{"compound": "In₃PtNb₁₂", "space_group": "Pmmm, #47", "method": "r²SCAN", "ΔEf [eV atom⁻¹]": -0.2}
{"compound": "PdCeI₆", "space_group": "P-31m, #162", "method": "r²SCAN+rVV10", "average Ce Bader charge [e]": 1.82, "average Pd Bader charge [e]": 0.29, "average I Bader charge [e]": -0.35}
{"compound": "GaMn₂Hf₃", "space_group": "P4/mmm, #123", "method": "r²SCAN", "remark": "metallic, and in good metals electrons carry most of the heat", "B/G ratio": 2.05, "compressional wave velocity [km/s]": 4.55, "transverse wave speed cT [km/s]": 2.48, "Debye sound velocity vD [km/s]": 2.76, "θD [K]": 323, "κ_min [W/mK]": 0.82}
{"compound": "MnTa4Se8", "space_group": "F-43m", "method": "r²SCAN", "valence-band separation Ev1 − Ev2 within the VBM spin channel [eV]": 0.00}
{"compound": "Sn₄GaAg₃Sr₂", "space_group": "P-4m2, #115", "method": "r²SCAN", "electric field gradient (EFG) Vzz at strontium nuclei [×10²¹ V/m²]": 2.36, "η of the EFG at Sr": 0.61, "magnitude of CQ(Sr) [MHz]": 17.4, "maximum strontium nuclear quadrupole resonance (NQR) frequency [MHz]": 2.81, "electric field gradient (EFG) Vzz at gallium nuclei [×10²¹ V/m²]": -3.99, "η of the EFG at Ga": 0.00}
{"compound": "GaAu₃La₄", "space_group": "Pmm2, #25", "method": "r²SCAN", "La 5d orbital occupancy per atom": 2.2, "centroid of the occupied La 5d PDOS (EF = 0) [eV]": -2.09, "La 4f orbital occupancy per atom": 0.2, "centroid of the occupied La 4f PDOS (EF = 0) [eV]": -1.85, "Au 5d orbital occupancy per atom": 9.5, "centroid of the occupied Au 5d PDOS (EF = 0) [eV]": -5.04}
{"compound": "Ga₂NiO₄", "space_group": "R3m, #160", "method": "r²SCAN+U", "Ni 3d orbital occupancy per atom": 8.2, "occupied Ni 3d band center relative to the valence band maximum [eV]": -2.76, "Ga 4s orbital occupancy per atom": 0.5, "occupied Ga 4s band center relative to the valence band maximum [eV]": -6.58, "Ga 4p orbital occupancy per atom": 0.7, "occupied Ga 4p band center relative to the valence band maximum [eV]": -4.63}
{"compound": "GaAu₂Mg₂", "space_group": "P4/mbm, #127", "method": "r²SCAN", "calculated band gap [eV]": 0.0}
{"compound": "BaSrMnSe3", "space_group": "Pnma", "method": "r²SCAN+rVV10", "volume per atom [Å³ per atom]": 28}
{"compound": "RbK2PuO5", "space_group": "Immm", "method": "r²SCAN", "E_hull [meV per atom]": 0.0, "E_coh [eV atom⁻¹]": 4.49, "ρ [g/cc]": 4.90, "formation energy with SOC [eV atom⁻¹]": -2.343}
{"compound": "VAgNaBr₆", "space_group": "C2, #5", "method": "r²SCAN+U+rVV10", "local magnetic moment on Ag [Bohr magnetons]": -0.30, "local magnetic moment on V [Bohr magnetons]": 1.81}
{"compound": "In₃Te₄", "space_group": "R-3m, #166", "method": "r²SCAN+rVV10", "density of states at the Fermi level [per eV per atom]": 0.18}
{"compound": "Sn₂MnBiSe₅", "space_group": "Cmc2₁, #36", "method": "r²SCAN+rVV10", "Bi 6s partial density of states at the Fermi level per eV per Bi atom": 0.053, "Bi 6p partial density of states at the Fermi level per eV per Bi atom": 0.043, "Mn 3d partial density of states at the Fermi level per eV per Mn atom": 0.37, "Sn 5s partial density of states at the Fermi level per eV per Sn atom": 0.12, "Sn 5p partial density of states at the Fermi level per eV per Sn atom": 0.078, "Se 4p partial density of states at the Fermi level per eV per Se atom": 0.40}
{"compound": "Al₂Cu₃Ca₂", "space_group": "C2/m, #12", "method": "r²SCAN", "avg. Bader vol. (Ca) [Å³]": 15.6, "avg. Bader vol. (Cu) [Å³]": 24.3, "avg. Bader vol. (Al) [Å³]": 16.6}
{"compound": "NH₄MnPO₄·H₂O", "space_group": "Pmn2₁, #31", "method": "r²SCAN+U+rVV10", "a-axis hole mass mh,a [m0]": 2.9, "c-axis hole mass mh,c [m0]": 31}
{"compound": "Ba2PdAu3Zn4", "space_group": "P-4m2", "method": "r²SCAN", "imaginary part of the dielectric constant due to interband transitions at 3 eV": 5.8, "imaginary part of the dielectric constant due to interband transitions at 5 eV": 5.1}